Simulation summary

Crystal & Space group & System & Method & Remark & Result \\
\hline
SrSi$_{7}$N$_{10}$ & Pc & Si monovacancy (V$_\text{Si}$), site 2a at 0.84 0.4 0.59 & r2SCAN with HSE06 band edges & - & unpaired electrons (charge -3) 1; unpaired electrons (charge -4) 0.00 \\
GaAl4P5 & Imm2 & Mg on Ga's site & r2SCAN with HSE06 band edges & further charges may be stable & unpaired electrons (charge 0) 1; unpaired electrons (charge -1) 0.00 \\
CaZr(SO4)3 & R3c & O vacancy, site 18b at 0.03 0.21 0.56 & r2SCAN with HSE06 band edges & further charges may be stable & unpaired electrons (charge +2) 0.00; unpaired electrons (charge +1) 1; unpaired electrons (charge 0) 0.00 \\
sulvanite-type Cu$_{3}$TaS$_{4}$ & - & H interstitial (H$_\text{i}$) & r2SCAN with HSE06 band edges & - & unpaired electrons (charge +1) 0.00; unpaired electrons (charge 0) 1; unpaired electrons (charge -1) 0.00 \\
KAgO & I4/mmm & Ag self-interstitial (Ag$_\text{i}$) & r2SCAN with HSE06 band edges & - & unpaired electrons (charge +1) 0.00; unpaired electrons (charge 0) 1; unpaired electrons (charge -1) 0.00 \\
ordered Mg$_{0.75}$Hg$_{0.25}$Se & Pmn2$_{1}$ & Li-on-Mg substitution (Li$_\text{Mg}$), site 4b at 0.25 0.33 0.5 & r2SCAN+rVV10 with HSE06 band edges & further charges may be stable & unpaired electrons (charge 0) 1; unpaired electrons (charge -1) 0.00 \\
ordered In$_{0.5}$Al$_{0.5}$Sb & P$\bar{4}$m2 & Sb-on-In antisite defect (Sb$_\text{In}$) & r2SCAN+rVV10 with HSE06 band edges & further charges may be stable & unpaired electrons (charge +2) 0.00; unpaired electrons (charge +1) 1; unpaired electrons (charge 0) 0.00 \\
ordered AgGaTe$_{0.5}$S$_{1.5}$ & C2 & Co-on-Ga substitution (Co$_\text{Ga}$) & r2SCAN with HSE06 band edges & - & unpaired electrons (charge 0) 4; unpaired electrons (charge -1) 3 \\
La$_{4}$Zr$_{3}$O$_{12}$ & P1 & Ni-on-Zr substitution (Ni$_\text{Zr}$), site 1a at 0.84 0.7 0.46 & r2SCAN with HSE06 band edges & - & unpaired electrons (charge +4) 2; unpaired electrons (charge +3) 1; unpaired electrons (charge +1) 1; unpaired electrons (charge 0) 0.00; unpaired electrons (charge -1) 1; unpaired electrons (charge -2) 2 \\
ordered In$_{0.75}$Al$_{0.25}$Sb & I$\bar{4}$2m & Mn-on-In substitution (Mn$_\text{In}$), site 4d at 0 0.5 0.25 & r2SCAN+rVV10 with HSE06 band edges & further charges may be stable & unpaired electrons (charge 0) 4; unpaired electrons (charge -1) 5 \\
ZrSnF$_{6}$ & P2/c & Nb-on-Zr substitution (Nb$_\text{Zr}$) & r2SCAN+rVV10 with HSE06 band edges & - & unpaired electrons (charge +1) 0.00; unpaired electrons (charge 0) 1; unpaired electrons (charge -1) 2 \\
ZnBe$_{3}$Te$_{4}$ & P$\bar{4}$3m & Te-on-Zn antisite defect (Te$_\text{Zn}$) & r2SCAN with HSE06 band edges & - & unpaired electrons (charge +2) 0.00; unpaired electrons (charge +1) 1; unpaired electrons (charge 0) 0.00; unpaired electrons (charge -1) 1; unpaired electrons (charge -2) 0.00 \\